DFT results

Si, Zn–Zn complex (Zn_Si–Zn_Si), charge 0, spin 1, about D3d symmetry, nucleus: Si with 4 Si at 2.36 Å, 2.36 Å from the atom with the most spin, mean of 6 alike by r2SCAN on HSE06 geometries (remark: the ground state is unsure; probably depends on the cell's size) => net spin within the atom's Voronoi cell 0.009 electrons